1. RhSi (Pnma), dissolved Pt, rich limits set by the pure elements or spontaneous vacancies, ignoring other compounds: RPBE on r2SCAN geometries (remark: the same calculation in r2SCAN missed its lab check) equilibrium activation energy for diffusion by the Rh vacancy mechanism, relative to its most stable site (Rh-rich limit) 5.26 eV, equilibrium activation energy for diffusion by the Rh vacancy mechanism, relative to its most stable site (Si-rich limit) 3.68 eV